Simulation summary

## AlSb (F-43m), -3% uniaxial strain along [111], other dimensions held
LDA results
energy relative to the unstrained cell: 8.860 meV/atom
uniaxial stress, positive in tension: -3.388 GPa

## Hf2N (dihafnium nitride) (P4_2/mnm), +2% biaxial strain in the (001) plane
PET-OMat-S (machine-learned potential) results
energy relative to the unstrained cell: 13.33 meV/atom
mean in-plane stress, positive in tension: 6.721 GPa